formula	space group	case	method	density of states within about 0.2 eV of the Fermi level [states/eV per atom]
Pt5InP	#123	+1.5% biaxial strain in the (001) plane	vdW-DF-cx	0.160